Simulation summary

Within r²SCAN, a Ga atom (with a share of the trapped electrons; neighbours O at 1.87, 1.87 and 1.90 Å; nearest metal Ga at 2.58 Å; 1.6 Å from the defect) at an O vacancy (charge 0; the missing O was bonded to 1 In and 2 Ga; nearest metals Ga at 1.6 Å, Ga at 1.9 Å, In at 2.0 Å, Ga at 3.2 Å and In at 3.2 Å) in a-InGaO (In:Ga = 3:1) (remark: a learned potential made the glass) is found to have a gain of s electrons in the atom's sphere (relative to the same atom without the defect) of 0.08.

The reaction HCl(g) → HCl(surface, split or whole) on initially bare amorphous InGaZnO4, after adsorbing 12.0 HCl per nm² (1.16 nm² cell) was studied in HSE06//r2SCAN+rVV10 (remark: not checked against measurements; a rebuilt layer, which a real surface needn't reach; one patch of a glass that a learned potential made), where its mean reaction energy (from zero up to this coverage) equals -1.31 eV and its mean reaction energy (from 7.7 per nm² up to this coverage) equals -0.94 eV.

the aqueous equilibrium [In(H2O)6]³⁺ + C8H4O4²⁻ ⇌ [In(C8H5O4)(OH)(H2O)4]⁺ + H2O (ligand, in any protonation state: phthalate) was studied in r2SCAN-D4/SMD//B3LYP-D4 with 12 explicit outer waters (remark: the same calculation in ωB97M-V/SMD missed its lab check; the method's mean absolute error on like measurements is 1.9 log units), where its log10 of the binding constant at 25 °C equals 7.1.

Within r2SCAN+rVV10, BF3 on unpassivated RuAl(110) (not dissociated, surface concentration 1.00E14 cm-2) is found to have a shortest bond from adsorbate B to surface Ru of 2.43 Å, a shortest bond from adsorbate F to surface Ru of 2.41 Å, a shortest bond from adsorbate F to surface Al of 2.10 Å and a largest change in B-F bond length on adsorption of 0.127 Å.

Within TASK, C54 TiSi2 (Fddd) (with a the shortest axis and c the longest) (remark: not checked against measurements) is found to have a Fermi surface area summed over both spins of 25.2 Å⁻², a mean Fermi velocity of 7.50 ×10⁵ m/s and a density of states at the Fermi level of 0.329 states/(eV atom).

Cd_Ga point defect in suspended monolayer GaS was studied in HSE06 (remark: not checked against measurements), where its formation energy when neutral (from hcp Cd and solid Ga) equals 1.51 eV.

Within PBEsol + a Boltzmann size-effect model, Ni3Sn (#194) (monocrystalline, zero surface specularity, mean over crystallographic orientations) (remark: not checked against measurements; its bulk resistivity comes from a calculation that missed its lab check) is found to have a thin-film resistivity at 295 K (5 nm thick) of 28.7 μΩ cm, a thin-film resistivity at 295 K (10 nm thick) of 21.2 μΩ cm, a thin-film resistivity at 295 K (20 nm thick) of 17.0 μΩ cm and a thin-film resistivity at 295 K (50 nm thick) of 14.5 μΩ cm.

the gas-phase ion-pair formation e⁻ + BH2(NEtMe) → BH(NEtMe)⁺ + H⁻ + e⁻ was studied in CCSD(T)//ωB97X-D3(BJ) (remark: not checked against measurements), where its thermochemical threshold energy at 0 K equals 10.02 eV.

Within HSE06, Br replacing O in B-Ta2O5 (4e site, 2-fold Ta coordination, ⟨d⟩ = 1.91 Å) is found to have a distance from the Br atom to its nearest neighbour, O (charge +3) of 1.80 Å, a displacement of the Br atom from the lattice site (charge +3) of 0.88 Å, a distance from the Br atom to its nearest neighbour, Ta (charge +1) of 2.52 Å, a displacement of the Br atom from the lattice site (charge +1) of 0.62 Å, a distance from the Br atom to its nearest neighbour, Ta (charge 0) of 2.49 Å and a displacement of the Br atom from the lattice site (charge 0) of 0.67 Å.

the gas-phase reaction SO2Cl2 → SOCl2 + O was studied in ωB97M(2)//PBE0-D3(BJ) (remark: not checked against measurements), where its bond dissociation enthalpy at 298 K equals 392.1 kJ/mol.

the gas-phase dissociative ionization e⁻ + Ni(OMe) → Ni + OCH3⁺ (rearranged) + 2 e⁻ was studied in CCSD(T)//ωB97X-D3(BJ) (remark: not checked against measurements; spin-contaminated), where its thermochemical threshold energy at 0 K equals 10.02 eV.

Ga replacing Zr in ferroelectric orthorhombic ZrO2 was studied in r²SCAN, where its distance from the Ga atom to its nearest neighbour, O (charge +1) equals 1.87 Å, its displacement of the Ga atom from the lattice site (charge +1) equals 0.38 Å, its distance from the Ga atom to its nearest neighbour, O (charge -1) equals 1.95 Å and its displacement of the Ga atom from the lattice site (charge -1) equals 0.19 Å.

Within PBEsol + dilute-defect thermodynamics, HfAl (Cmcm) (0.2 at.% excess Al) (remark: the same calculation in r2SCAN missed its lab check on diffusion in compounds; a lower path may exist) is found to have an effective activation energy at 300 °C of diffusion by the Al antisite-vacancy pair, formation plus migration (along a) of 3.79 eV and an effective activation energy at 300 °C of diffusion by the divacancy, formation plus migration (along a) of 5.26 eV.

the aqueous cleavage of the Si-N bond of Si(NHSiH3)(OSiH3)(OH)-NHSiH3 (a cluster model of silicon oxynitride) by F⁻ (3 further explicit waters, etchant at 1 mol/L, an alternative to the lowest path found, associative path) was studied in PBE0-D3(BJ)/SMD//B3LYP-D4 (remark: this method missed its lab check; ωB97M-V's Si-N barriers are far below those from measured etch rates), where its Gibbs energy barrier at 25 °C (largest rise from the reactants or any minimum reached first) equals 69.9 kJ/mol.

polar orthorhombic HfO2 (space group 29) with a cation-site Ti fraction of 9.38% (zero stress, single Hf29Ti3O64 SQS, single domain, axis 1 ∥ long axis, axis 3 ∥ P (fluorite reference)) was studied in PBEsol (remark: not checked against measurements), where its elastic constant C44 equals 85 GPa, its elastic constant C55 equals 80 GPa and its elastic constant C66 equals 125 GPa.

Within r2SCAN ΔSCF on r2SCAN+rVV10 geometries, a C atom (in C3H6O; bonded to 3 H and C; 0.3 Å above the adsorbate-free surface's top heavy atom) of reacted acetone (inserted into a surface Si-O bond) on dried amorphous SiO2, with strained, exposed Si and 1.4 free OH per nm² (coverage 0.69 per nm²) (remark: not checked against measurements; one small patch, and a learned potential made the glass; the surface is metastable, as it has a lower form; other products may be lower) is found to have a core-level C 1s binding-energy shift (relative to C bonded to 3 H and C in gaseous acetone) of -0.96 eV, an initial-state part of the C 1s shift (relative to C bonded to 3 H and C in gaseous acetone) of -0.07 eV and a final-state (screening) part of the C 1s shift (relative to C bonded to 3 H and C in gaseous acetone) of -0.89 eV.

the reaction HCl* + O* → OH* + Cl* on Al/Co-terminated CoAl(110) was studied in harmonic transition-state theory on RPBE//rev-vdW-DF2, where its log10 of the forward rate constant in s⁻¹ (200 °C, per site at unit coverages) equals 9.8, its log10 of the forward rate constant in s⁻¹ (300 °C, per site at unit coverages) equals 10.1, its log10 of the forward rate constant in s⁻¹ (400 °C, per site at unit coverages) equals 10.4 and its log10 of the backward rate constant in s⁻¹ (300 °C, per site at unit coverages) equals 3.7.

Within transition-state theory on optB88-vdW//r2SCAN+rVV10, AsH3 adsorbed on amorphous Si2N2O surface model with NH2, OH and NH groups at respective areal densities of 1.7, 3.4 and 3.4 nm⁻² (1.18 nm² periodic slab, gas held at 10 Pa) (remark: not checked against measurements; one patch of a glass that a learned potential made; the slab has a lower form) is found to have a log10 of the equilibrium fractional coverage by the intact molecule, ignoring reactions (250 °C) of -8.0.

Within optB88-vdW//rev-vdW-DF2, CO2(a) → CO(a) + O(a) on the Ru(0001) surface with a preadsorbed oxygen density of 11.8 atoms/nm² (supercell area of 1.02 nm²) (remark: not checked against measurements) is found to have a reaction energy (each species adsorbed separately) of -0.03 eV.

Within DD-r2SCAN, the In–vacancy pair in diamond cubic Si (total spin moment of 1 μB in the 0 charge state and 2 μB in the -1 charge state) (remark: it has rearranged away from the named sites; the spin is unsure; such values missed their lab check) is found to have a vertical emission energy if radiative (electron capture at charge 0) of 0.54 eV, a vertical photoionization energy (electron release from charge -1) of 0.60 eV, a vertical emission energy if radiative (hole capture at charge -1) of 0.54 eV and a vertical photoionization energy (hole release from charge 0) of 0.61 eV.

an N dangling bond (backed by two Si) with O in place of the N near the interface of nitrided SiO2 on Si0.75Ge0.25(110) strained to Si (at a depth of 0.2 Å in the Si0.75Ge0.25 from interface 2) was studied in HISS (remark: one site in one model; shallow levels aren't counted), where its stable charge across the gap of Si0.75Ge0.25 equals 0.00 e.

the aqueous cleavage of the Si-O bond of Si(CH2Cl)(OH)2-OSiH3 (a cluster model of a low-k film or a silane's monolayer) by HF with H3O⁺ (reactants plus 3 explicit H2O, preformed etchant complex conc. 1 M, associative mechanism) was studied in PBE0-D3(BJ)/SMD//B3LYP-D4 (remark: this method missed its lab check), where its Gibbs energy of the reactant complex relative to the separated reactants (25 °C) equals 15.8 kJ/mol, its Gibbs energy of the first transition state relative to the separated reactants (Si-F forms and 3 H transfers, 25 °C) equals 71.7 kJ/mol, its Gibbs energy of the first intermediate relative to the separated reactants (adduct, 25 °C) equals 30.5 kJ/mol, its Gibbs energy of the second intermediate relative to the separated reactants (adduct, 25 °C) equals 49.6 kJ/mol, its Gibbs energy of the third transition state relative to the separated reactants (H transfer, 25 °C) equals 49.9 kJ/mol and its Gibbs energy of the third intermediate relative to the separated reactants (adduct, 25 °C) equals 46.6 kJ/mol.

A Cl atom (bonded to Mo, and to Ti of the surface; one of 4 alike) of intact adsorbed MoCl5 on pristine TiN (100) facet (areal coverage of 0.86 per square nanometer) was studied in r2SCAN ΔSCF on r2SCAN+rVV10 geometries (remark: not checked against measurements; may be in another magnetic state), where its core-level Cl 2p3/2 binding-energy shift (relative to Cl bonded to H in gaseous HCl, after adding the adsorbate-free surface's work function) equals -6.07 eV, its initial-state part of the Cl 2p3/2 shift (relative to Cl bonded to H in gaseous HCl, after adding the adsorbate-free surface's work function) equals -2.04 eV and its final-state (screening) part of the Cl 2p3/2 shift (relative to Cl bonded to H in gaseous HCl, after adding the adsorbate-free surface's work function) equals -4.03 eV.

Within r2SCAN+rVV10, antipolar orthorhombic (Pbca) HfO2 co-doped with 6.25 cat.% Y and 6.25 cat.% Ta (zero external stress, random alloy modelled by one Hf28Y2Ta2O64 SQS) is found to have an effective coordination number of Y of 6.8, a mean bond length of Y of 2.259 Å, an effective coordination number of Hf of 6.8, a mean bond length of Hf of 2.134 Å, an effective coordination number of Ta of 6.8 and a mean bond length of Ta of 2.052 Å.

The complex formed by Al replacing Ga and an O self-interstitial in β-Ga2O3 (#12) (charge +1, spin 1/2, on the Ga site with 6 O at a mean 2.00 Å, about C1 symmetry, nucleus: Ga with 6 O at 1.91 to 2.09 Å, 2.91 Å from the atom with the most spin) was studied in r2SCAN on HSE06 geometries (remark: the isotropic part lacks core polarization; in a test radical the isotropic part was over 25% off the all-electron value), where its isotropic ⁶⁹Ga hyperfine coupling a equals -25.1 MHz and its axial ⁶⁹Ga hyperfine coupling b (A∥ = a + 2b) equals -0.30 MHz.

Within DD-r2SCAN, the complex formed by B replacing Si and C replacing N in β-Si3N4 (lowest-energy structure taken separately for each charge) (remark: not checked against measurements) is found to have a lowest principal value of the elastic dipole (positive if it expands the crystal) (charge 0) of -25.3 eV, a middle principal value of the elastic dipole (positive if it expands the crystal) (charge 0) of -2.6 eV and a highest principal value of the elastic dipole (positive if it expands the crystal) (charge 0) of -1.3 eV.

Within r2SCAN+rVV10, one Mn atom on free-standing graphene with a four-atom hole (one C and its three neighbours) (remark: this method missed its lab check) is found to have a binding energy (at its deepest site, against the free atom, positive if bound) of 3.57 eV, an energy relative to bulk Mn (at its deepest site) of -0.12 eV and an energy relative to an adatom on the pristine sheet (at its deepest site) of -3.16 eV.

Within r2SCAN+rVV10, SiMe2(NMe2)2 adsorbed on W(110), with half a layer of O in threefold hollows (2×1) (not dissociated, surface concentration 0.88E14 cm-2) is found to have a deformation energy of the surface of 0.56 eV, a deformation energy of the adsorbate of 2.05 eV, an interaction energy of the deformed adsorbate and surface of -3.62 eV and a nonlocal dispersion term of the adsorption energy of -1.06 eV.

GaN (wurtzite), Ca content 8.33% and Hf content 8.33% of cation sites ((0001) layer biaxially strained by 0%, one quasi-random Ga40Ca4Hf4N48 structure, one polar domain) was studied in r²SCAN (remark: the same calculation in r2SCAN+rVV10 missed its lab check), where its piezoelectric constant d33,f of a clamped film (along its normal) equals 3.56 pm/V.

the gas-phase dissociative electron attachment e⁻ + BH(OiPr) → BH⁻ + OiPr was studied in ωB97M-V//ωB97X-D3(BJ) (remark: not checked against measurements), where its thermochemical threshold energy at 0 K equals 4.95 eV.

N2H4* → 2 NH2* on (CH3)3CN-precovered Mo(110) (1.7 (CH3)3CN/nm²) (supercell area of 1.75 nm²) was studied in optB88-vdW//rev-vdW-DF2 (remark: not checked against measurements), where its reaction energy (each species adsorbed separately) equals -2.81 eV.

the intermediate in the aqueous cleavage of the Ge-H bond of Ge(SiH3)3-H (a cluster model of SiGe) by F⁻ (3 further explicit waters, etchant at 1 mol/L, direct path with no adduct; at this point: with the bond broken and a new group on the center) was studied in B3LYP-D4/C-PCM, where its Ge-H distance (bond to the leaving group) equals 4.085 Å.